Formula & System & Method & Remark & Isotropic 11B hyperfine splitting constant of the atom bearing the most spin density, in the -1 charge state [MHz] \\
\hline
B substituting for the C atom at a dangling-bond site (three Si back bonds) near the interface between SiO$_{2}$ and the polar faces of 4H-SiC & 1.0 Å into the 4H-SiC from interface 2, the C face, (000-1), of 4H-SiC against SiO2 & HSE & one site in one model; this method missed its lab check & 156.5 \\